Calculated properties

crystal & space group & system & method & result \\
\hline
tetragonal Cs$_2$ZnF$_5$ & P4/mmm & +2% biaxial strain in the (001) plane & MS-PBEl & total energy per atom referenced to zero strain 0.656 meV per atom; ⟨σ$_∥$⟩ (tension positive) 0.438 GPa \\
orthorhombic ZnBiI & Cmcm & +1.6% uniaxial strain along [001], other dimensions held & MACE-MPA-0+D3(BJ) (machine-learned potential) & total energy per atom referenced to zero strain 1.071 meV per atom; stress along the uniaxial loading direction (positive for tension) 0.615 GPa \\